Calculated properties

We ran harmonic transition-state theory on RPBE//rev-vdW-DF2 on H₂O* + F* → HF* + OH* on Rh(111) (11.9 F/nm² precoverage) (A = 1.01 nm²) (remark: the barrier may be too low, as DFT didn't follow the whole path) and found that its log10 of the forward reaction rate per site in s⁻¹ at unit coverages and 200 °C is 6.0, its log10 of the forward reaction rate per site in s⁻¹ at unit coverages and 300 °C is 7.2 and its log10 of the forward reaction rate per site in s⁻¹ at unit coverages and 400 °C is 8.1. When a Cl atom (bonded to Hf of the surface) of reacted WCl6 (split into Cl5W (on Hf and O) and Cl (on Hf)) on amorphous HfO₂ with a surface OH density of 6.7 nm⁻² (surface concentration Γ = 0.84 nm⁻²) is calculated with PBEsol ΔSCF on r2SCAN+rVV10 geometries (remark: not checked against measurements; one small patch, and a learned potential made the glass; other products may be lower), the Cl 2p3/2 core-level shift (CLS) from the line of Cl bound to W in gas-phase WCl₆ is -3.06 eV. We ran RPBE + harmonic transition-state theory on rescaled rev-vdW-DF2 geometries and vibrations on inward diffusion of O at the N-terminated ε-TaN(101̄1) surface (1.2 O atoms per nm², from the lowest-energy adsorption site to the lowest-energy subsurface site at depth ≤ 2.15 Å) (remark: not checked against measurements) and found that its decimal logarithm of the rate constant k in reciprocal seconds at 200 °C is -17.0, its decimal logarithm of the rate constant k in reciprocal seconds at 300 °C is -11.8 and its decimal logarithm of the rate constant k in reciprocal seconds at 400 °C is -8.2. We ran HSE06 on r2SCAN geometries on an O atom (bonded to 1 In and 3 Zn; 2.58 Å from the defect) at interstitial H (charge -1; as H on metal; nearest metals Zn at 1.7 Å, Zn at 1.8 Å, Zn at 1.9 Å, Zn at 2.4 Å and Ga at 3.1 Å) in amorphous In-Ga-Zn oxide (In:Ga:Zn = 1:3:6) (remark: such values missed their lab check; a learned potential made the glass; usually not the lowest form at this charge; includes a lasting rearrangement of the glass) and found that its NQCC C_Q for ¹⁷O is 2.43 MHz. When the reaction SiClCH2CHCH2* → CH2CHCH2* + SiCl* on Co/Si-terminated CoSi2(110) is calculated with RPBE//rev-vdW-DF2 (remark: the surface itself rearranges), the forward barrier Ea,fwd, referenced to the adsorbed reactant is 1.10 eV. We ran r2SCAN+rVV10 on SiH2(NHtBu)2 adsorbed on Si(100)-(2×1), with one NH2 and one H on each dimer, and every NH2 on the same side of the row (associative (non-dissociative) adsorption at 0.42 nm⁻²) (remark: not checked against measurements) and found that its electronic adsorption energy ΔE_ads, exothermic negative is -0.67 eV. When an O atom (bonded to 4 In; 2.90 Å from the defect) at an O vacancy holding one H (charge -1; as H on metal; the missing O was bonded to 4 In; nearest metals In at 1.6 Å, In at 2.0 Å, In at 2.3 Å, In at 2.7 Å and In at 3.8 Å) in In-Ga-Zn oxide (amorphous, 4:1:1 metal atomic ratio) is calculated with DFT-r2SCAN (remark: such values missed their lab check; a learned potential made the glass; it may ionize in a larger cell; metals trap two of the electrons, and in HSE06 such forms are almost never as stable as charge +1), the NQCC C_Q for ¹⁷O is -2.72 MHz and the electric field gradient asymmetry parameter is 0.13. We ran DFT-r2SCAN on a Sn substitutional on C in TiC (titanium carbide) [No. 225] and found that its q_Bader(Sn) is -0.24 e, its μ(Sn) is 0 μ_B, its relaxation volume ΔV_rel is 18.7 Å³, its nearest Sn–Ti separation is 2.45 Å and its nearest Sn–C separation is 3.08 Å.